Task: estimate the DFT (r2SCAN) result for Ni2MnAl (Fm-3m).
Answer: wavelength (dip in reflectance) 400 nm and reflectance (dip in reflectance) 33 %